First-principles data

Crystal & Symmetry & Case & Functional & Remark & Mean outward shift of the defect site's first shell of neighbours [Å] & Largest shift of a host atom [Å] \\
\hline
Ni2SnSb & P-6m2 & neutral Sb vacancy, 32-atom cell & r²SCAN & - & 0.082 & 0.087 \\
NaBeP & P6$_3$/mmc, hexagonal & neutral antisite P on the Be sublattice, 54-atom cell & r²SCAN & - & 0.126 & 0.162 \\
Cd$_2$Hg$_3$Zn$_2$Te$_7$ & Cm, monoclinic & neutral vacancy on the Zn sublattice (site 1 of 2), 42-atom cell & r²SCAN & - & -0.053 & 0.267 \\
MgTa3Fe8 & P3m1 & neutral Fe vacancy (site 4 of 4), 36-atom cell & GGA-PBEsol & doubtful & -0.068 & 0.085 \\
Hf$_4$Ti$_2$Al$_3$C$_3$ & C2/c, monoclinic & neutral antisite Al on the Ti sublattice, 24-atom cell & r²SCAN & - & 0.029 & 0.038 \\
ordered Sn$_{0.4}$Ge$_{0.6}$ & I4$_1$, tetragonal & neutral antisite Sn on the Ge sublattice (next to 3 Ge and 1 Sn), 30-atom cell & r²SCAN & - & 0.135 & 0.139 \\
CoNi$_3$Si$_8$ & Fmmm, orthorhombic & neutral vacancy on the Ni sublattice (site 1 of 2), 24-atom cell & r²SCAN & - & -0.103 & 0.105 \\
Ca2MgSbBi & Cmc21 & neutral Mg vacancy, 30-atom cell & r²SCAN & - & -0.022 & 0.304 \\
LaPtAs & P63/mmc & neutral La vacancy, 24-atom cell & r²SCAN & - & -0.022 & 0.073 \\
AcOBr & P4/nmm, tetragonal & neutral vacancy on the O sublattice, 24-atom cell & GGA-PBEsol & - & 0.057 & 0.057 \\
Sr$_2$ScPd$_7$P$_3$ & I$\bar{4}$m2, tetragonal & neutral vacancy on the P sublattice (4-fold site), 26-atom cell & r²SCAN & - & 0.002 & 0.046 \\
Mg3Y3IrPt2 & P31m & neutral Mg vacancy, 27-atom cell & r²SCAN & - & -0.006 & 0.151 \\
MgPb$_2$Se$_3$ & P$\bar{3}$m1, trigonal & neutral vacancy on the Mg sublattice, 48-atom cell & r²SCAN & - & 0.120 & 0.161 \\
Y$_2$BiSbO$_8$ & Cmmm, orthorhombic & neutral vacancy on the O sublattice (next to 1 Sb and 2 Y), 24-atom cell & GGA-PBEsol & - & 0.110 & 0.657 \\
Zr2RhPt3Si4 & P-4m2 & neutral Si vacancy (site 1 of 3), 40-atom cell & r²SCAN & - & -0.017 & 0.064 \\
In$_4$Al$_4$P$_5$Sb$_3$ & Pm, monoclinic & neutral antisite Sb on the P sublattice (site 5 of 5), 64-atom cell & r²SCAN & - & 0.208 & 0.227 \\